First-principles data

Ga3AlBAs5 (space group Cm), (010) surface, 5.8 Å film | sX-LDA | calculated band gap: 0.51 eV
Pb$_{2}$CdS$_{2}$Se (space group P1) | GAM | calculated band gap: 1.07 eV
yttrium hafnium oxide (Y$_{4}$Hf$_{3}$O$_{12}$) (space group P$\bar{1}$) | r2SCANh | calculated band gap: 6.04 eV
vanadium nitride (VN) (space group I4$_{1}$md), (1 1 0) facet, 7.5 Å thick layer | HISS | calculated band gap: 1.07 eV [measured: bulk VN (NaCl type, Fm-3m): band gap = 0 eV (a metal, no gap)]